DFT results

* Au3Sb2 (gold antimonide) [P-3m1, no. 164], (10-11) facet, slab thickness = 9.5 Å: PBEsol+D3(BJ) (remark: doubtful: it includes the strain energy of another functional's geometry) surface energy γ 1.04 J/m²
* Ta2MoN3 (tantalum molybdenum nitride) [Pmc2_1, no. 26]: DFT (r2SCAN) mean atomic volume 11.2 Å3/atom
* Mg4Mn3CdS4Te4 [Cm, no. 8]: SevenNet-0 (machine-learned potential) polycrystalline shear modulus in the Voigt-Reuss-Hill approximation 11.36 GPa, polycrystalline Young's modulus (Hill) 31.35 GPa, highest Gamma-point phonon wavenumber of the calculated cell 315.6 1/cm, mixing energy relative to MgCdSTe and MgMnSTe in the Pmc21 structure -1.64 meV/atom, polycrystalline Poisson's ratio ν (Hill average) 0.380, isotropic aggregate V_P 3.947 km/s
* Mo-Ir compound MoIr2 [Pnma, no. 62], (100) facet, slab thickness = 4.8 Å: DFT-PBEsol surface energy γ 3.15 J/m²
* CsAcSSe [R3m], neutral H interstitial, 28-atom cell, from the pure elements: DFT (r2SCAN) E_f 1.83 eV
* W-Co-Al compound WCo3Al2 [P4/mmm, no. 123], (101) facet, slab thickness = 10.5 Å: DFT-PBEsol net magnetization 0.09 μB per atom
* TiB [Pnma], Br substituting for B, 1 in 16: r²SCAN+SOC electronic density of states near the Fermi level (within about 0.4 eV) 0.457 states/eV per atom
* Co-Cu-Al compound Co2Cu2Al [I4/mmm, no. 139], (001) facet, slab thickness = 7.1 Å: SevenNet-l3i5 (machine-learned potential) surface energy γ 1.04 J/m²
* BaZnP (barium zinc phosphide) [C2/m, no. 12]: r²SCAN+SOC mean atomic volume 27.7 Å3/atom
* Pb2SeTe [Pmm2, no. 25], sulfur atom occupying a selenium lattice site (SSe), 1 of 8 replaced: DFT (r2SCAN) substitution energy 0.13 eV
* Ti2Mo2N3 (titanium molybdenum nitride) [I4/mmm, no. 139], neutral missing nitrogen atom (VN) (next to 2 Mo and 4 Ti), 35-atom simulation cell, with respect to the elemental phases: DFT (r2SCAN) E_f 2.68 eV
* CaZrV2O8 (calcium zirconium vanadium oxide) [I-4m2, no. 119], titanium atom occupying a vanadium lattice site (Ti_V) (site 1 of 2), 1 of 6 replaced: HISS theoretical max. energy gap near E_F 4.293 eV, theoretical energy gap between occupied and unoccupied states 0.000 eV, cell spin magnetic moment 1 Bohr magnetons, maximum site-projected spin moment 0.194 Bohr magnetons
* Cr-Ru-Co compound CrRu2Co [P4/mmm, no. 123], neutral missing chromium atom (VCr), calculated in a cell of 32 atoms: DFT-PBEsol (remark: doubtful) cell spin magnetic moment 0.000 Bohr magnetons
* Sr-Mg-Zn compound SrMg4Zn [Pmma, no. 51], neutral antisite magnesium on the strontium sublattice (MgSr), 48-atom simulation cell, with respect to the elemental phases: DFT-PBEsol E_f 0.99 eV
* chalcopyrite cadmium germanium diphosphide, silicon atom occupying a cadmium lattice site (SiCd), 1 of 10 replaced: DFT (LDA) (remark: doubtful: it includes the strain energy of another functional's geometry) substitution energy 1.55 eV
* (100) In4GaAs2Sb3 surface [I-4m2, no. 119], slab thickness = 4.4 Å: hybrid DFT (HSE06) theoretical minimum direct band gap 1.034 eV